Computed values

1. bare TiN(100), tetrakis(dimethylamido)molybdenum adsorbed on a full inhibitor layer of bis(dimethylamino)dimethylsilane (bound by SiMe2(NMe2)2 → SiC4H12N* + C2H6N*; 1.1 per nm²), 1.78 nm² cell, gas at 10 Pa: transition-state theory on optB88-vdW//r2SCAN+rVV10 (remark: not checked against measurements; its electronic state is in doubt; with estimated vibrations) log₁₀ of the equilibrium fractional surface coverage of the undissociated molecule at 250 °C, reactions excluded -6.7
2. bare molybdenum(110), bis(ethylcyclopentadienyl)ruthenium adsorbed on a full inhibitor layer of butylphosphonic acid (bound by BuPO3H2 → PC4H10O3* + ½ H2; 5.9 per nm²), 1.54 nm² supercell, gas pressure 10 Pa: transition-state theory on optB88-vdW//r2SCAN+rVV10 (remark: not checked against measurements; with estimated vibrations) log₁₀ of the equilibrium fractional surface coverage of the undissociated molecule at 250 °C, reactions excluded -8.6
3. amorphous Si3N4 with 4.3 NH2 and 4.3 NH per 100 Å² of surface, HfCl4 adsorbed on a full inhibitor layer of butanal (bound by butanal → C4H8O*; 0.9 per nm²), 1.16 nm² supercell, gas pressure 10 Pa: transition-state theory on rev-vdW-DF2//r2SCAN+rVV10 (remark: not checked against measurements; one patch of a glass that a learned potential made; the slab has a lower form; with estimated vibrations) log₁₀ of the equilibrium fractional surface coverage of the undissociated molecule at 250 °C, reactions excluded 0.0
4. OH-terminated amorphous SiO2 (4.1 OH nm⁻²), (2,4-dimethylpentadienyl)(ethylcyclopentadienyl)ruthenium adsorbed, 1.45 nm² supercell, gas pressure 10 Pa: transition-state theory on optB88-vdW//r2SCAN+rVV10 (remark: not checked against measurements; one patch of a glass that a learned potential made; the slab has a lower form) log₁₀ of the equilibrium fractional surface coverage of the undissociated molecule at 250 °C, reactions excluded -1.5
5. OH-terminated amorphous HfO2 (6.7 OH nm⁻²), tetrakis(dimethylamido)hafnium adsorbed on a full inhibitor layer of methanesulfonic acid (bound by MeSO3H + OH* → CH3SO3* + H2O; 4.2 per nm²), 1.19 nm² supercell, gas pressure 10 Pa: transition-state theory on rev-vdW-DF2//r2SCAN+rVV10 (remark: not checked against measurements; one patch of a glass that a learned potential made; with estimated vibrations) log₁₀ of the equilibrium fractional surface coverage of the undissociated molecule at 250 °C, reactions excluded -15.3
6. bare ruthenium(0001), tetrakis(dimethylamido)hafnium adsorbed on a full inhibitor layer of 3-hexyne (bound by hexyne → C6H9* + ½ H2; 3.2 per nm²), 1.57 nm² supercell, gas pressure 10 Pa: transition-state theory on optB88-vdW//r2SCAN+rVV10 (remark: not checked against measurements; with estimated vibrations) log₁₀ of the equilibrium fractional surface coverage of the undissociated molecule at 250 °C, reactions excluded -5.8
7. OH-terminated amorphous Al2O3 (7.2 OH nm⁻²), MoO2Cl2 adsorbed on a full inhibitor layer of butylamine (bound by BuNH2 + OH* → C4H10N* + H2O; 3.6 per nm²), 1.11 nm² supercell, gas pressure 10 Pa: transition-state theory on HSE06-D3(BJ)//r2SCAN+rVV10 (remark: not checked against measurements; one patch of a glass that a learned potential made; the slab has a lower form; with estimated vibrations) log₁₀ of the equilibrium fractional surface coverage of the undissociated molecule at 400 °C, reactions excluded -5.2
8. bare tungsten(110), bis(ethylcyclopentadienyl)ruthenium adsorbed on a full inhibitor layer of ethanol (bound by EtOH → C2H5O* + ½ H2; 6.7 per nm²), 1.48 nm² supercell, gas pressure 10 Pa: transition-state theory on r2SCAN+rVV10 (remark: not checked against measurements; with estimated vibrations) log₁₀ of the equilibrium fractional surface coverage of the undissociated molecule at 250 °C, reactions excluded -8.9
9. amorphous TiO2 with 4.1 OH per nm², tetrakis(dimethylamido)hafnium adsorbed on a full inhibitor layer of trimethoxy(propyl)silane (bound by Si(nPr)(OMe)3 + H* → SiC5H13O2* + CH4O; 2.0 per nm²), less one molecule per cell,, 1.46 nm² cell, gas at 10 Pa: transition-state theory on rev-vdW-DF2//r2SCAN+rVV10 (remark: not checked against measurements; one patch of a glass that a learned potential made; with estimated vibrations) log₁₀ of the equilibrium fractional surface coverage of the undissociated molecule at 250 °C, reactions excluded -7.8
10. hydroxylated m-ZrO2(-111) surface (4.5 bridging OH/nm²), H2O adsorbed on a full inhibitor layer of butylphosphonic acid (bound by BuPO3H2 + OH* → PC4H10O3* + H2O; 4.5 per nm²), 1.33 nm² supercell, gas pressure 10 Pa: transition-state theory on optB88-vdW//r2SCAN+rVV10 (remark: r2SCAN+rVV10 missed its lab check on layers' densities and losses; the reference surface relaxed to a lower form) log₁₀ of the equilibrium fractional surface coverage of the undissociated molecule at 250 °C, reactions excluded -7.0
11. bare copper(111), pinacolborane adsorbed, 0.88 nm² supercell, gas pressure 10 Pa: transition-state theory on r2SCAN+rVV10 log₁₀ of the equilibrium fractional surface coverage of the undissociated molecule at 250 °C, reactions excluded -6.0
12. Cu2O(100) with 5.6 bridging OH per nm² (a model of copper's native oxide), carrying the product of O-H* + MoCl5 → O-MoCl4* + HCl, H2 adsorbed, 1.43 nm² cell, gas at 10 Pa: transition-state theory on optB88-vdW//r2SCAN+rVV10 (remark: not checked against measurements) log₁₀ of the equilibrium fractional surface coverage of the undissociated molecule at 250 °C, reactions excluded -9.4
13. 2×1-reconstructed Ge(100) with both atoms of each dimer terminated by one H apiece, PCl3 adsorbed, 1.28 nm² supercell, gas pressure 10 Pa: transition-state theory on r2SCAN+rVV10 (remark: not checked against measurements) log₁₀ of the equilibrium fractional surface coverage of the undissociated molecule at 250 °C, reactions excluded -9.7
14. OH-terminated amorphous Ta2O5 (4.7 OH nm⁻²), pyridine adsorbed, 1.27 nm² supercell, gas pressure 10 Pa: transition-state theory on optB88-vdW//r2SCAN+rVV10 (remark: not checked against measurements; one patch of a glass that a learned potential made; the slab has a lower form) log₁₀ of the equilibrium fractional surface coverage of the undissociated molecule at 250 °C, reactions excluded -0.1